First-principles data

Within HSE06-D3(BJ)//r²SCAN+rVV10, the etch step (*O)Si(CH3)3 + HBr(g) → (*O)SiBr(CH3)2 + CH4(g) (HBr replacing CH3) on α-cristobalite SiO2(101) with 2.4 OSiMe3 and 2.4 OH per nm² (1.63 nm² cell) (remark: r2SCAN+rVV10 missed its lab check on barriers) is found to have an intrinsic activation energy (relative to the adsorbed reactant) of 1.39 eV, an E_TS relative to the separated reactants of 1.02 eV, a reverse reaction barrier with the products still adsorbed of 2.36 eV and an effective activation energy E_a,eff (largest uphill climb from any state to a later one, desorption included) of 1.39 eV.
Within r²SCAN+rVV10, clean NiSi(010) with adsorbed SiF4, face indexed in Pnma with b the shortest axis (not dissociated, surface concentration 0.89E14 cm-2) (remark: the thin slab distorts; the surface is metastable, as it has a lower form; at best metastable, as a reacted form is lower in r2SCAN+rVV10) is found to have an adsorbate net charge from Bader analysis of -0.06 e and a ΔΦ_ads of -0.08 eV.
Within r²SCAN+rVV10//rev-vdW-DF2, the reaction CH3* + O* → CH2* + OH* on the Ru(10-11) surface (remark: not checked against measurements) is found to have an energy of reaction with all species adsorbed separately of 0.27 eV.
The reaction SiH4(g) + Cl* → H* + SiH3Cl(g) (exchange with a surface group; the two bonds swap partners) at a surface Si atom that is rebonded to a step on chlorine-passivated silicon (001) 2×1 surface having SB steps with rebonded edge atoms (A = 4.73 nm² per surface cell) was studied in transition-state theory on ωB97M-V//r²SCAN+rVV10 (remark: not checked against measurements), where its base-10 logarithm of the rate constant (s⁻¹) at 800 °C, with the adsorbed state as the initial state equals 3.9.
A Ga atom (bonded to 4 O at 1.78 to 1.92 Å) in amorphous In-Ga-Zn oxide (In:Ga:Zn = 2:3:1) (defect-free, quenched sample 1) was studied in r²SCAN (remark: such values missed their lab check; a learned potential made the glass), where its ⁷¹Ga quadrupolar coupling constant C_Q equals 22.4 MHz and its electric field gradient asymmetry parameter equals 0.77.
Within PBEsol on r²SCAN+rVV10 geometries, a superlattice of alternating rutile TiO2 and HfO2 layers in the (100) orientation (1 and 1 cation planes in turn, stress-free, space group Cmm2, the ideal rutile cell's axes) (remark: this method missed its lab check) is found to have an ion-clamped dielectric constant in the a direction of 5.62, a bb component of the electronic dielectric tensor of 5.62 and an ε_∞ (E ∥ c) of 5.99.
HF-induced splitting of In(OH)2(H2O)-PH2 (InP model cluster) at its In–P bond under aqueous conditions (no further explicit waters, etchant at 1 mol/L, an alternative to the lowest path found, a path on which the metal first binds the new group) was studied in PBE0-D3(BJ)/SMD//B3LYP-D4 (remark: this method missed its lab check; the metal has fewer neighbors than in many solids, so may react far more easily than its film; the metal may hold too few waters; ωB97M-V's barriers on metals are below measured ones), where its free energy of activation ΔG_act (25 °C, max. rise from reactants or any prior minimum) equals 93.7 kJ mol⁻¹.
the first intermediate in the aqueous cleavage of the Ga-O bond of Ga(OH)2(H2O)-OGa(OH)2(H2O) (a cluster model of Ga2O3) by HO2⁻ (keeping its O-O bond) (3 further explicit waters, etchant at 1 mol/L, a path on which the metal first binds the new group; at this point: with the bond whole and a new group other than water on the metal) was studied in B3LYP-D4/C-PCM, where its Ga–O(leaving group) distance equals 1.812 angstrom.
Within HSE06 on r²SCAN geometries, P-doped Ge (Fd-3m, 3.12 at.% substitutional P, 1.4×10²¹ cm⁻³) (periodic dopants in charge state q = 0, undoped lattice parameters from r2SCAN, w/o SOC, CB edge taken as E_c(L)) (remark: not checked against measurements; the sampled k-points may miss some valleys) is found to have an E_F relative to the CB edge (undoped host, equal number of excess electrons, jellium countercharge) of 0.501 eV.
Within DFT-LDA, Hf0.5Zr0.5O2:(La,F) in the polar Pca2₁ phase, 3.12% cation-site La and 1.56% anion-site F (fully relaxed, one Zr16Hf15LaO63F special quasirandom structure (SQS), single-domain, x_1 along the long axis and x_3 along P, with P referenced to fluorite) (remark: not checked against measurements) is found to have a stiffness tensor element c11 of 398 GPa, a stiffness tensor element c22 of 397 GPa, a stiffness tensor element c33 of 376 GPa, a stiffness tensor element c23 of 138 GPa, a stiffness tensor element c13 of 129 GPa and a stiffness tensor element c12 of 166 GPa.
Within scalar-relativistic r²SCAN, a free pair of neutral argon and rubidium atoms (lowest-energy state found, with respect to the isolated atoms) (remark: not checked against measurements) is found to have a V(r = 1.1 Å) of 96.48 eV, a V(r = 1.2 Å) of 68.86 eV, a V(r = 1.3 Å) of 50.14 eV, a V(r = 1.4 Å) of 37.02 eV, a V(r = 1.5 Å) of 27.17 eV and a V(r = 1.6 Å) of 19.96 eV.
layered hexagonal (held flat) Al0.67Sc0.33N with compensating vacancies on 2.08% of the cation sites and compensating vacancies on 2.08% of the N sites (relaxed lattice parameters and positions (zero stress), one Al31Sc16N47 SQS, no configurational averaging) was studied in HSE06 on r²SCAN+rVV10 geometries (remark: not checked against measurements), where its energy relative to the wurtzite-type (B4) structure equals 52.2 meV per formula unit.
oxygen vacancy point defect in non-crystalline Ga2O3 (independent structural model 2 with 180 atoms) was studied in HSE06 (relaxed in HSE06) (remark: a learned potential made the glass; not checked against measurements), where its long-range migration barrier from the lowest-energy site, charge state +2 equals 1.84 eV.
Al2O3 in R-3c (corundum-type structure, in tension along [2-1-10], other stresses relaxed) was studied in r²SCAN, where its elastic strain energy per atom under a tensile strain of 1% equals 1.1 meV atom⁻¹, its elastic strain energy per atom under a tensile strain of 2.5% equals 7.0 meV atom⁻¹, its elastic strain energy per atom under a tensile strain of 5% equals 27.1 meV atom⁻¹, its elastic strain energy per atom under a tensile strain of 7.5% equals 58.7 meV atom⁻¹, its elastic strain energy per atom under a tensile strain of 10% equals 99.6 meV atom⁻¹ and its elastic strain energy per atom under a tensile strain of 12.5% equals 147.2 meV atom⁻¹.
An In atom (bonded to 5 O; 2.86 Å from the defect) at interstitial H (charge -1; as H on metal; nearest metals Zn at 1.6 Å, Zn at 1.7 Å, Ga at 2.7 Å, In at 2.9 Å and In at 3.3 Å) in amorphous InGaZnO4 (cooled at 3 K/ps) was studied in r²SCAN (remark: not checked against measurements; a learned potential made the glass; usually not the lowest form at this charge; without the cell's charged background, about 0.2 eV higher per unit of positive charge; with the core hole its sign may differ), where its initial-state indium 1s core-electron binding energy minus its mean value in the film without defects equals -0.17 eV and its change in the atom's initial-state In 1s binding energy on introducing the defect equals -0.15 eV.
Within optB88-vdW//rev-vdW-DF2, the reaction Ir(MeCp)(chd)(g) + 9/2 CH3CH2OH(g) → Ir(s) + 9/2 CH3CHO(g) + 6 C2H4(g) (chd: 1,3-cyclohexadiene) (remark: this method missed its lab check, putting depositions too far uphill) is found to have an electronic energy change of the reaction, ΔE of 4.09 eV, a Gibbs free energy of reaction at 200 °C and 1 bar partial pressure of each gas of -0.85 eV, a Gibbs free energy of reaction at 300 °C and 1 bar partial pressure of each gas of -1.74 eV and a Gibbs free energy of reaction at 400 °C and 1 bar partial pressure of each gas of -2.61 eV.